Simulation summary

Compound & Symmetry & Case & Theory & Relative change in the (0001) interplanar spacing [%] \\
\hline
rhombohedral CdGeN2 & R3m & (0001) in-plane biaxial strain of +1% & DFT (PBE) & -0.572 \\
rhombohedral CuGaS2 & R-3m & (0001) in-plane biaxial strain of -1.5% & r2SCAN meta-GGA & 1.162 \\
NiAs-type MnSe & P63/mmc & (0001) in-plane biaxial strain of +1% & DFT (PBE) & -0.700 \\
hexagonal Cr3Co3Ir2 & P-6m2 & (0001) in-plane biaxial strain of +1.6% & DFT-LDA & -1.019 \\
rhombohedral Sb & R-3m & -0.5% biaxial strain in the (0001) plane & DFT (PBEsol) & 0.523 \\
rhombohedral Sn2CGe & R3m & (0001) in-plane biaxial strain of +0.75% & DFT-LDA & -0.428 \\
rhombohedral ordered Mg0.5Zn0.5SnO3 & R3 & (0001) in-plane biaxial strain of -0.75% & DFT (PBEsol) & 0.624 \\
rhombohedral PbFe2TiO6 & R3 & (0001) in-plane biaxial strain of +1% & DFT (PBEsol) & -0.986 \\